Simulation summary

Within r2SCAN meta-GGA, LaPtSn (P-62m, hexagonal) is found to have a crystal density of 10.48 g/cc, an E<sub>hull</sub> (compound itself excluded from the hull) of -69 meV atom⁻¹, a cohesive energy per atom of 5.45 eV per atom and a Fermi-level density of states of 0.27 per eV per atom.
Within r²SCAN+rVV10, NiFeGa<sub>2</sub>S<sub>5</sub> (R3m, rhombohedral) is found to have a crystal density of 4.13 g/cc and a cohesive energy per atom of 4.14 eV per atom.
Within a learned potential, harmonic, on a structure that the potential relaxed and DFT didn't, monochlorosilane (SiH<sub>3</sub>Cl) (Cmc2<sub>1</sub>, orthorhombic) is found to have a wavenumber of the lowest-lying q = 0 optical phonon computed with an ML potential (negative for an unstable mode) of 55 1/cm, a MLIP highest zone-center phonon frequency without the non-analytical correction of 2317 1/cm, a lowest vibrational wavenumber among modes that double the unit cell (machine-learned force field, negative when imaginary) of 28 1/cm, a most negative phonon frequency (MLIP, 0 if no imaginary modes) of 0 1/cm, a highest phonon frequency from a machine-learned interatomic potential of 2322 1/cm and a MLIP-predicted mean phonon wavenumber of 811 1/cm.
Within r2SCAN meta-GGA, Rb<sub>2</sub>Mn<sub>5</sub>O<sub>10</sub> (C2/m, monoclinic) is found to have a magnetic moment of 0.00 Bohr magnetons per atom.
ordered Rb<sub>0.5</sub>Na<sub>1.5</sub>PtC<sub>2</sub> (C2, monoclinic) was studied in r²SCAN+rVV10, where its crystal density equals 4.72 g/cc, its E<sub>hull</sub> (compound itself excluded from the hull) equals 104 meV atom⁻¹ and its cohesive energy per atom equals 4.77 eV per atom.
Within r2SCAN meta-GGA, Mg<sub>7</sub>Si<sub>3</sub>Te (R3m, rhombohedral) is found to have a heat of formation of -0.25 eV per atom.
Rb<sub>2</sub>NaCuF<sub>6</sub> (Fm-3m, cubic) was studied in r2SCAN meta-GGA, where its current spin polarization P (maximized over direction) equals 0.0 %, its largest altermagnetic band splitting equals 0.00 eV and its average altermagnetic spin splitting equals 0.000 eV.
Within HSE06 hybrid DFT, BaSrSbCl (Pnma, orthorhombic) is found to have a theoretical smallest direct gap of 1.12 eV.
Within DFT (PBE), ZrPdAuZn (P4/nmm) is found to have a magnetic moment of 0.00 Bohr magnetons per atom.
Within rev-vdW-DF2, TlBiO2 (P4mm) is found to have a crystal density of 9.18 g/cc.
Within r2SCAN meta-GGA, BaSr(BH<sub>4</sub>)<sub>3</sub>Cl (Cmcm, orthorhombic) is found to have a heat of formation of -0.64 eV per atom.
Within r2SCAN meta-GGA, La<sub>2</sub>MgBeO<sub>5</sub> (Imma, orthorhombic) is found to have a heat of formation of -3.32 eV per atom.
Sr<sub>2</sub>AlOsO<sub>6</sub> (Cmmm, orthorhombic) was studied in r2SCAN meta-GGA, where its crystal density equals 7.02 g/cc, its E<sub>hull</sub> (compound itself excluded from the hull) equals -21 meV atom⁻¹ and its cohesive energy per atom equals 5.83 eV per atom.
SmGa<sub>4</sub> (I4/mmm, tetragonal) was studied in r2SCAN meta-GGA, where its mean atomic volume equals 19.6 Å³ per atom.
Within r2SCAN meta-GGA, Pb<sub>2</sub>PdGe<sub>2</sub>O<sub>7</sub> (C2/c, monoclinic) is found to have a crystal density of 6.92 g/cc and a cohesive energy per atom of 4.53 eV per atom.
M-type LuTaO4 (C2/c) was studied in r2SCAN meta-GGA, where its bulk elastic modulus equals 174 GPa.